When the reaction MoF6 → MoF5* + F* on monoclinic HfO2(001) (aminated, bridging NH2: 3.8 nm⁻², bridging OH: 3.8 nm⁻²) (A = 1.06 nm² per cell) is calculated with r2SCAN+rVV10 (remark: not checked against measurements; other bonds change too; the slab has a lower form), the reaction energy to the adsorbed products, relative to the separated reactants is -2.09 eV.